| formula | symmetry | theory | result |
|---|---|---|---|
| Ba₃Mn₂NbO₉ | C2/m | r2SCAN+U | mean Bader effective charge Q_B of Ba 1.58 e; mean Bader effective charge Q_B of Mn 1.91 e; mean Bader effective charge Q_B of Nb 2.79 e; mean Bader effective charge Q_B of O -1.26 e |
| Ca₂Au₅Zn₅ | Pmmm | r2SCAN meta-GGA | mean Bader effective charge Q_B of Ca 1.45 e; mean Bader effective charge Q_B of Au -0.80 e; mean Bader effective charge Q_B of Zn 0.22 e |
| NaSrHoBr6 | P-31c | r2SCAN+rVV10 | mean Bader effective charge Q_B of Na 0.89 e; mean Bader effective charge Q_B of Sr 1.59 e; mean Bader effective charge Q_B of Ho 2.03 e; mean Bader effective charge Q_B of Br -0.75 e |
| Li₃Al₂RhO₆ | C2/m | r2SCAN meta-GGA | mean Bader effective charge Q_B of Li 0.91 e; mean Bader effective charge Q_B of Al 2.58 e; mean Bader effective charge Q_B of Rh 1.24 e; mean Bader effective charge Q_B of O -1.52 e |
| CaLa₃Ni₈ | R3m | r2SCAN meta-GGA | mean Bader effective charge Q_B of Ca 1.23 e; mean Bader effective charge Q_B of La 1.13 e; mean Bader effective charge Q_B of Ni -0.58 e |
| Rh6CuZn5 | Immm | r2SCAN meta-GGA | mean Bader effective charge Q_B of Rh -0.43 e; mean Bader effective charge Q_B of Cu 0.22 e; mean Bader effective charge Q_B of Zn 0.47 e |
| Tl4V2O7 | P-3m1 | r2SCAN meta-GGA | mean Bader effective charge Q_B of Tl 0.78 e; mean Bader effective charge Q_B of V 2.23 e; mean Bader effective charge Q_B of O -1.08 e |
| K₂Cu(SeO₃)₂ | C2/m | r2SCAN+U | mean Bader effective charge Q_B of K 0.87 e; mean Bader effective charge Q_B of Cu 1.24 e; mean Bader effective charge Q_B of Se 1.98 e; mean Bader effective charge Q_B of O -1.16 e |